Simulation summary

the reaction Cu(hfac)(vtms)* → Cu(hfac)* + vtms* on Al/Cu-terminated θ-CuAl2(101), hfac: hexafluoroacetylacetonate, vtms: vinyltrimethylsilane, SiC5H12 | optB88-vdW//rev-vdW-DF2 (remark: the same calculation in rev-vdW-DF2 missed its lab check) | reaction barrier measured from the adsorbed reactant 0.25 eV | E_TS relative to the gas-phase reactant -2.23 eV
Si(CH3)3(OC(CH3)(CHC(CH3)(O)))* → Si(CH3)2(OC(CH3)(CHC(CH3)(O)))* + CH3* on the Pt(111) surface | optB88-vdW//rev-vdW-DF2 (remark: the same calculation in rev-vdW-DF2 missed its lab check) | reaction barrier measured from the adsorbed reactant 1.22 eV | E_TS relative to the gas-phase reactant -0.70 eV
loss of one H atom from a ligand of adsorbed Rh(acac)2 yielding Rh(CH3C(O)CHC(CH2)O)(acac)* and H* on Rh(100), acac: acetylacetonate | optB88-vdW//rev-vdW-DF2 (remark: the same calculation in rev-vdW-DF2 missed its lab check) | reaction barrier measured from the adsorbed reactant 0.36 eV
cyclo[CH(CH2CH3)CH2CH2CH2CH2]* + * → cyclo[C(CH2CH3)CH2CH2CH2CH2]* + H* over Ir(100) | optB88-vdW//rev-vdW-DF2 (remark: the same calculation in rev-vdW-DF2 missed its lab check) | reaction barrier measured from the adsorbed reactant 0.76 eV | E_TS relative to the gas-phase reactant -0.26 eV
elementary step SiH3CH3* → CH3* + SiH3* on the Si-terminated tetragonal MoSi2(112) slab bearing 16.9 F per nm², supercell area of 1.24 nm² | optB88-vdW//rev-vdW-DF2 (remark: the same calculation in rev-vdW-DF2 missed its lab check on clean surfaces' barriers; the surface itself rearranges; the layer has a lower arrangement that the search missed; the layer rearranges into a higher form than its reference, and a lower one may exist; may include a further rebuilding of the surface) | reaction barrier measured from the adsorbed reactant 3.43 eV
SiFI2* dissociation to SiFI* + I* on the Ti5Si3(0001) surface exposing both Si and Ti | r2SCAN+rVV10//rev-vdW-DF2 (remark: the same calculation in rev-vdW-DF2 missed its lab check; run without spin, with rev-vdW-DF2's change with spin added; the program warned about an electronic state; the barrier may be far too high, as the path may not begin at the reactant's lowest pose) | reaction barrier measured from the adsorbed reactant 0.69 eV
the reaction MoO2Cl2* → MoO2Cl* + Cl* on Mo(321) precovered with 7.2 Cl per nm², 1.11 nm² cell | r2SCAN+rVV10//rev-vdW-DF2 (remark: the same calculation in rev-vdW-DF2 missed its lab check on clean surfaces' barriers; the layer rearranges into a higher form than its reference, and a lower one may exist; the saddle is mainly another motion than the bond's breaking) | reaction barrier measured from the adsorbed reactant 0.49 eV | E_TS relative to the gas-phase reactant -3.43 eV
Hf(NH2)Br2* dissociation to Hf(NH)Br2* + H* on the HfN(100) surface exposing both Hf and N | rev-vdW-DF2 (remark: this method missed its lab check; the barrier may be too low, as DFT didn't follow the whole path) | reaction barrier measured from the adsorbed reactant 0.64 eV